With ωB97M-V//ωB97X-D3(BJ), we obtain for MnI⁺ formation from gaseous MnI2⁺ by neutral loss of I (remark: not checked against measurements; includes a large, rough spin-orbit shift; spin-contaminated) an E_diss at 0 K of 1.27 eV.
With r²SCAN, we obtain for an O atom (bonded to 2 Ga and 2 Zn; 2.86 Å from the defect) at an O vacancy holding two H (charge +2; as one H on metal and a hydroxyl; the missing O was bonded to 1 In, 2 Ga and 1 Zn; nearest metals Ga at 1.7 Å, Ga at 2.2 Å, In at 2.4 Å, Zn at 2.5 Å and Zn at 3.6 Å) in amorphous phase of In-Ga-Zn-O with 1:2:1 cation stoichiometry (remark: not checked against measurements; a learned potential made the glass; without the cell's charged background, about 0.2 eV higher per unit of positive charge; with the core hole its sign may differ) an initial-state O 1s binding energy relative to the average for oxygen in the defect-free film of -0.21 eV and an O 1s binding energy shift in the initial-state approximation, relative to the same atom without the defect of -0.22 eV.
With binary-encounter-Bethe (BEB) theory on Hartree-Fock orbitals with an ωB97M-V threshold, we obtain for gaseous SeF3 (name: selenium trifluoride) (remark: not checked against measurements) an electron-impact TICS at 12 eV of 0.0315 Å², an electron-impact TICS at 15 eV of 0.178 Å², an electron-impact TICS at 20 eV of 0.747 Å², an electron-impact TICS at 30 eV of 2.52 Å², an electron-impact TICS at 50 eV of 4.55 Å² and an electron-impact TICS at 70 eV of 5.42 Å².
With r²SCAN, we obtain for a-HfO2/a-SiO2 interface with a nearby oxygen vacancy (0.8 Å into the amorphous SiO2 from interface 1, total charge +2, reaction: H in the O vacancy + H on a nearby anion → the vacancy + H2) (remark: one path at one site in one model; an end point may not be fully relaxed; may include a change elsewhere in the stack; more than one step, with one saddle converged; the path dips below its start; the reactants have a lower arrangement; not checked against measurements) a forward barrier height of 0.29 eV.
Calculations on the decomposition of adsorbed Al(CH3CH(CH2)CH3)Br2 to adsorbed AlBr2 and CH3CH(CH2)CH3 on aluminum-terminated Al3Ti(110) with RPBE//rev-vdW-DF2 yield an activation barrier relative to the adsorbed reactant of 0.48 eV and an Ea,app (from the gas-phase reactant) of -0.32 eV.
Calculations on ethanol adsorbed on amorphous TiO2 surface with an OH density of 4.1 nm⁻² (lateral cell area 1.46 nm², under 10 Pa of gas) with transition-state theory on optB88-vdW//r2SCAN+rVV10 (remark: not checked against measurements; one patch of a glass that a learned potential made) yield a log10 θ_mol,eq (fractional, non-reactive) at 250 °C of -3.0.
Calculations on tetragonal Ta3Ca2Li2O10 in I4/mmm (geometry optimized at the r²SCAN level) with r2SCAN + spin-orbit coupling yield an areal ballistic conductance for transport normal to the (001) plane of 0.0131 ×10¹⁵ S/m², an areal ballistic conductance for transport normal to the (100) plane of 0.224 ×10¹⁵ S/m², an areal ballistic conductance for transport normal to the (110) plane of 0.223 ×10¹⁵ S/m², an areal ballistic conductance for transport normal to the (101) plane of 0.221 ×10¹⁵ S/m² and an areal ballistic conductance for transport normal to the (111) plane of 0.221 ×10¹⁵ S/m².
Calculations on HfCl4 adsorbed on clean (111) face of CoSi2 exposing a Si-Co-Si triple layer (lateral cell area 1.10 nm², under 10 Pa of gas) with transition-state theory on optB88-vdW//r2SCAN+rVV10 (remark: not checked against measurements) yield a log10 θ_mol,eq (fractional, non-reactive) at 250 °C of -6.6.
Calculations on a-HfO2/a-InGaZnO4 interface with a nearby oxygen vacancy (z = 2.7 Å into a-InGaZnO4 (z = 0 at interface 1), bonding neighbors: 1 Ga, 1 In, 1 Zn, EF = 0 at the a-InGaZnO4 VBM, O2 molecules as chemical potential reference) with HISS (remark: one site in one model; a lower structure may be missing; not checked against measurements) yield a formation energy (q = +2) of -3.41 eV.
With HSE06 on r2SCAN+rVV10 geometries, we obtain for Al substituting for Hf paired with an O vacancy at the 180° domain wall on (110) in polar orthorhombic (Pca2₁) HfO2 (with the tetragonal pattern reversed and the polar layers in register, charge +1, defect at (0, 0, 0) and (0.25, -0.25, 0.25) of the non-polar parent's cell, 3-fold O site, one defect per 73 Å² of wall, wall moving with oxygen crossing the cation plane) (remark: not checked against measurements; depends on the cell's width; an upper bound; uncorrected for its images' field, which can attract the wall) an easier-direction activation barrier for a domain-wall step across the defect of 0.152 eV, an activation energy for the domain wall to step through the defect (harder direction) of 0.964 eV, an overall activation energy for the domain wall to cross the defect, easier direction of 1.157 eV and a ΔE_barrier for the DW to pass the defect, overall, harder direction of 1.158 eV.
Calculations on the Pt_Ga defect in CuAu-type GaInAs2 (μ_tot(q = 0) = 1 μB, μ_tot(q = -1) = 0 μB) with HSE06 (remark: such barriers missed their lab check, and real ones can be far lower) yield a classical activation energy for electron capture at charge 0, from the CC diagram of 0.00 eV, a Marcus barrier for electron capture in charge state 0 of 0.00 eV and an activation barrier for capture of a hole at charge -1, Marcus model of 0.18 eV.
With PBE0-D3(BJ)//ωB97X-D3(BJ), we obtain for the gas-phase reaction Si(CH3)3(N(CH3)2) + cyclo[OSiH2OSiH2] → Si(CH3)3(OSiH2OSiH2N(CH3)2) (second reactant: a molecular model of a siloxane ring of two Si; surface modeled: silica) (remark: not checked against measurements) a 298 K activation enthalpy for the singlet channel measured from the separated-reactant asymptote of 5.5 kJ/mol.
Calculations on amorphous gallium zinc oxide (1:1 Ga:Zn) with one O replaced by F (Fermi level at the conduction band edge, reference states ½F2 and ½O2, oxygen site with original nearest neighbors Ga (1.83 Å) and Zn (1.97, 2.07, 2.31 Å)) with r²SCAN (remark: a learned potential made the glass; not checked against measurements; one site in one model) yield a defect formation energy, q = +1 of -0.52 eV and a defect formation energy, q = -1 of 0.62 eV.
With RPBE//rev-vdW-DF2, we obtain for Al(CH3)2Cl adsorbed on Al-terminated θ-CuAl2(001) precovered with 2.2 acac per nm² (1.83 nm² cell, acac: acetylacetonate) (remark: the same calculation in rev-vdW-DF2 missed its lab check on clean surfaces; the surface itself rearranges; the layer has a lower arrangement that the search missed; the clean surface's cell may differ in width; it binds differently on the clean surface) an adsorption energy difference from the bare surface (positive if weaker) of 0.69 eV.
With r2SCAN-D4/SMD//B3LYP-D4 with 12 explicit outer waters, we obtain for the aqueous deprotonation step [MoO2(C3H2O4)(OH)(H2O)]⁻ → [MoO3(C3H2O4)(H2O)]²⁻ + H⁺ (ligand, in any protonation state: malonate) (remark: the same calculation in ωB97M-V/SMD missed its lab check; the method's mean absolute error on like measurements is 2.6 log units) a −log Ka at 25 °C of -0.8.
With rev-vdW-DF2, we obtain for adsorbed SF4 on the clean (001) surface of C54-TiSi2 (coverage 0.64 per nm², reacted: split into S (on Si and Ti), 3 × F (on Ti) and F (on Si and Ti), 4 S-F bonds opened) (remark: the thin slab distorts; the surface is metastable, as it has a lower form) a shortest adsorbate–surface F–Ti distance of 1.80 Å.
With r2SCAN+rVV10, we obtain for wurtzite AlN co-doped with Mg (8.33% of cation sites) and Zr (8.33% of cation sites) ((0001) film, εxx = εyy = +2%, single SQS cell (Al40Mg4Zr4N48)) a mean atomic charge of Al from Bader analysis of 2.49 e, a mean atomic charge of Mg from Bader analysis of 1.70 e, a mean atomic charge of Zr from Bader analysis of 2.31 e and a mean atomic charge of N from Bader analysis of -2.41 e.
With optB88-vdW//r2SCAN+rVV10, we obtain for the reaction Ru(EtCp)* + H2 → RuH* + EtCpH on methylated amorphous SiO2 (a model of SiOCH), with 2.8 Si-CH3 and 1.4 OH per nm², carrying the product of O-H* + Ru(EtCp)2 → O-Ru(EtCp)* + EtCpH (1.45 nm² surface unit cell) (remark: not checked against measurements; one patch of a glass that a learned potential made; the precursor's own reaction is doubtful; the slab may have a lower form) an adsorbed-product state energy with respect to the isolated reactants of 1.32 eV, a ΔE, separated reactants → separated products of 3.49 eV, a ΔEr for non-interacting reactants going to non-interacting products, with the surface annealed of 3.36 eV and a byproduct desorption energy, E_des of 2.17 eV.
Calculations on a Zn atom (bonded to 4 O; 3.91 Å from the defect) at interstitial H (charge +1; as a hydroxyl; nearest metals Zn at 2.4 Å, Zn at 2.5 Å, Zn at 2.6 Å, In at 2.7 Å and Zn at 2.8 Å) in amorphous In-Zn oxide (In:Zn = 1:3) with r²SCAN (remark: not checked against measurements; a learned potential made the glass; includes a lasting rearrangement of the glass; without the cell's charged background, about 0.2 eV higher per unit of positive charge; with the core hole its sign may differ) yield an initial-state Zn 1s binding energy relative to the average for zinc in the defect-free film of 0.06 eV and a Zn 1s binding energy shift in the initial-state approximation, relative to the same atom without the defect of 0.01 eV.
With r2SCAN+rVV10, we obtain for hydroxylated α-Al2O3(0001) (15.3 bridging OH per nm²) with adsorbed CN (coverage 0.73 × 10¹⁴ cm⁻², molecular state) an E_def(surface) of 0.26 eV, an adsorbate distortion energy of 0.01 eV, an interaction energy of the deformed adsorbate and surface of -1.44 eV, a nonlocal dispersion contribution to the adsorption energy of -0.14 eV, an adsorption ΔZPE of 0.05 eV and a maximum adsorbate vibrational wavenumber (harmonic approximation) of 2051 cm-1.
Calculations on the gas-phase reaction Si(NCO)4 → Si(NCO)3 + NCO with PBE0-D3(BJ) (remark: not checked against measurements) yield a bond dissociation enthalpy (BDE) at 298 K of 502.1 kJ/mol and a reaction entropy ΔSr (298 K, 1 bar) of 173 J/(mol K).
With r2SCAN+rVV10, we obtain for Na adatom on freestanding h-BN (monolayer) with a Stone-Wales bond-rotation defect (adatom arriving from the upper side, at its relaxed position) (remark: the atom heals the defect) a net atomic charge of Na from Bader analysis of 0.11 e, an atomic moment of sodium by Hirshfeld analysis of 0.83 μ_B, a spin moment of the whole cell (N↑ − N↓) of 1 μ_B, a d_min(Na–N) of 3.63 Å and a d_min(Na–B) of 3.86 Å.
Calculations on the gas-phase abstraction Ni(dmap)2 + OH → Ni(CH3N(CH3)CHCH(CH3)O)(dmap) + H2O (dmap: 1-dimethylamino-2-propoxide) with r2SCAN-D4//ωB97X-D3(BJ) (ωB97X-V for some structures) (remark: the same calculation in ωB97M-V missed its lab check on transition metals' reaction enthalpies; spin-contaminated) yield a reaction enthalpy ΔHr (298 K) of -136.3 kJ/mol.
Calculations on the aqueous cleavage of the Si-N bond of Si(NH2)2-NH in the ring Si(NH2)2NH(SiH2NH)2 (a cluster model of silicon nitride) by HF with H3O⁺ (3 additional explicit water molecules, 1 M preassociated etchant, associative pathway) with r2SCAN-D4/SMD//B3LYP-D4 (remark: this method missed its lab check) yield a G_rel of the 3rd intermediate (adduct, T = 25 °C, zero at isolated reactants) of -81.9 kJ/mol, a free energy of TS4 (2 hydrogen transfers) relative to the isolated reactants at 25 °C of -73.1 kJ/mol, a ΔG(separated reactants → adduct Int4) at 25 °C of -126.9 kJ/mol, a G_rel of the 5th TS (Si-N bond scission, T = 25 °C, referenced to separated reactants) of -103.9 kJ/mol and a ΔG of the product complex vs. separated reactants (25 °C) of -174.2 kJ/mol.